DFT results

At the HSE06 level, Er on Nb's site in ferroelectric LiNbO3 in R3c (remark: the host's gap is unsure; 4f levels left out) shows a (2−/0) transition level above the valence band of 1.60 eV and a (2−/0) transition level below the conduction band of 3.53 eV. According to rev-vdW-DF2, the band of the bend of OH bonded to Si (the lower in wavenumber of 2 such; 10 modes per cell) at the reacting site before the step O-H* + HfCl4 → O-HfCl3* + HCl on 4H-SiC(0001), with one OH on each top Si atom (1.0 nm² cell) (remark: not checked against measurements; an idealized termination) has an absolute IR intensity A per cell (E-field perpendicular to the surface) of 3.4 km/mol. According to DD-PBE0 on HSE06 geometries, the (V_O–S_O) defect complex in monoclinic hafnium(IV) oxide (charge +1, spin 1/2, on the O site with 3 Hf at a mean 2.08 Å and the O site with 3 Hf at a mean 2.08 Å, about C1 symmetry, nucleus: Hf with 6 O at 2.04 to 2.22 Å, with the most spin) (remark: hardly checked against measurements for such a metal; the orbital term is left out, and may be large; the isotropic part lacks core polarization) has a ¹⁷⁷Hf isotropic hyperfine parameter a_iso of 88.4 MHz and a ¹⁷⁷Hf dipolar HFC A_dip (A∥ = A_iso + 2A_dip) of 11.1 MHz. According to r2SCAN, cleavage along a (111) plane doped with Fe at Ir sites in iridium (Ir) in Fm3̄m (Fe in the uncleaved crystal, Fe areal density 3.91 nm⁻², i.e. 1 per 4 primitive 2D cells, uncharged cell, interlayer spacing 2.22 Å at the cut) has a partial charge on iron from Bader analysis of 0.95 e, a nearest Fe–Ir separation of 2.702 Å, a magnetic moment on the Fe atom of 3.36 μB and a sheet-normal dilatation of -0.01 Å.